Calculated properties

Formula  Space group  Case  Method  Remark  Result
trigonal GaAs₃O₆  P31c, No. 159  -  HSE06  -  calculated band gap 5.00 eV
cubic SnV₂O₇  Pa3̄, No. 205  -  r2SCAN  -  volume 16.9 Å³/atom
monoclinic K₂Ti₃O₇  P2₁/m, No. 11  (001)-oriented surface  r2SCAN  -  surface energy 0.31 J/m2
rhombohedral CaBi₂Se₄  R3̄m, No. 166  -  r²SCAN+rVV10  -  density 6.48 g/cm³; energy above competing phases 18 meV/atom; cohesive energy 3.54 eV/atom
cubic KSiTe  Fm3̄, No. 202  -  derived from HSE06, and from the study of doping limits (r²SCAN+rVV10, against HSE06's band edges)  -  span between the two doping limits 1.47 eV
rhombohedral Sc₄Ti₃WN₈  R3̄m, No. 166  -  PBEsol  -  energy of formation -1.83 eV/atom
monoclinic Eu₄WO₇  P2₁, No. 4  (101)-oriented surface  r2SCAN  -  surface energy 0.94 J/m2
orthorhombic Ag₂GeS₃  Cmc2₁, No. 36  (010)-oriented surface  r2SCAN  -  surface energy 0.28 J/m2
CrB-type ThCo  -  (010)-oriented surface, spin-paired calculation  r2SCAN  -  work function 2.70 eV
cubic Mg₃ZnTe₄  P4̄3m, No. 215  lithium substitutional on magnesium (Li_{Mg})  the study of a defect (r²SCAN+rVV10, against HSE06's band edges, with one trapped carrier's self-interaction removed)  -  dopant's formation energy in mid-gap 0.17 eV
orthorhombic K₂Ba₉Sn₃O₄  Cmmm, No. 65  -  r²SCAN+rVV10  -  bulk modulus 37 GPa
MoB  Pnma  (210) surface  r2SCAN  -  surface energy 2.49 J/m2
rhombohedral Cu₂O₃  R3̄c, No. 167  -  r²SCAN+U  -  largest atomic moment 0.88 μB; magnetisation 0.00 T; lead of parallel spins over the best other order -99 meV per magnetic atom
cubic Co₂₈Al  I4̄3m, No. 217  -  r2SCAN  -  volume 10.9 Å³/atom
cubic PtSbTe  P2₁3, No. 198  (100)-oriented surface  RPBE  -  adsorption energy of C by RPBE 4.54 eV; adsorption energy of CH3 by RPBE 1.02 eV; adsorption energy of C less that of CH3 by RPBE 3.52 eV
monoclinic CaMgGaTaO₆  Pc, No. 7  (010)-oriented surface, against: SiC  HSE06, as a correction to r²SCAN  about 1.4 eV less on a face of like energy  ionisation energy by HSE06 8.82 eV; electron affinity by HSE06 2.99 eV